DFT results

| Compound | Space group | Case | Method | Remark | Result | measured |
|---|---|---|---|---|---|---|
| PbCdSSe | R3m | +2% uniaxial strain along [0001] | DFT-PBE | - | cell volume per atom 25.3 A^3/atom | - |
| rhombohedral scandium indium aluminum oxide Sc2InAlO6 | R3, No. 146 | -2% biaxial strain in the (0001) plane | DFT-PBE | - | hole eff. mass (directional harmonic avg.) 1.469 mₑ; energy relative to the unstrained structure 11.37 meV per atom; mean biaxial stress (tension positive) -7.902 GPa | - |
| GeSe (germanium selenide) | - | 2D form, -1.5% biaxial strain in its plane | DFT-PBEsol | - | lowest optical-branch frequency at the BZ center (negative for an imaginary mode) 70.20 cm⁻¹ | - |
| cubic aluminum phosphide | - | -0.8% biaxial strain in the (001) plane | GFN1-xTB (tight binding) | without LO-TO splitting | highest phonon wavenumber at q = 0 (without LO–TO splitting) 375 cm⁻¹ | unstrained AlP (F-43m): zone-centre TO phonon = 54.6 meV (300 K) |
| rhombohedral gallium iron oxide GaFeO3 | R32, No. 155 | +1.2% biaxial strain in the (11-20) plane | DFT-PBE | not the ground state | strain along the (11-20) plane normal -1.053 % | - |
| orthorhombic Nb2O5 (niobium pentoxide) | Pbam, No. 55 | -0.75% biaxial strain in the (010) plane | DFT-PBE | doubtful | me* 1.03 mₑ | Nb2O5 (α): electron mass = 4 m_e (oxygen-deficient, n-type, Seebeck effect) |
| tetragonal W-Ir compound WIr | P4/nmm, No. 129 | - | DFT (LDA) | - | ρ 21.29 g/cm³; average nearest-neighbour interatomic distance 2.679 Å; cell parameter a 2.730 Å; c-axis lattice parameter 7.869 Å; average nearest-neighbor distance at the 14-coordinate Ir site 2.893 Å | - |
| tetragonal barium nickel gallium silicide BaNi2GaSi | I4mm, No. 107 | - | RPBE | - | DOS within ~0.2 eV of EF 0.506 states/eV per atom | - |
| cubic Li-In compound Li3In | Fm-3m, No. 225 | - | MACE-MPA-0 (machine-learned potential) | - | Hill-averaged shear modulus GH 15.78 GPa; Young's modulus (Voigt–Reuss–Hill average) 38.63 GPa; C11 32.75 GPa; C12 18.64 GPa; C44 26.81 GPa; Poisson's ratio (Hill) 0.224 | - |
| hexagonal PaN (protactinium nitride) | P6_3mc, No. 186 | - | revTPSS | - | enthalpy of formation -1.09 eV atom⁻¹ | - |
| tetragonal Fe-Co-Pt compound Fe2CoPt2 | I4mm, No. 107 | - | DFT (LDA) | - | computed Eg 0.00 eV | - |
| tetragonal hafnium zirconium chromium nitride Hf2ZrCr2N5 | I4/mmm, No. 139 | on the lattice of Hf2ZrTi2N5 | vdW-DF | - | DOS within ~0.2 eV of EF 0.343 states/eV per atom; spin polarization near the Fermi level 18.46 %; highest spin magnetic moment among all atomic sites 2.776 μ_B | - |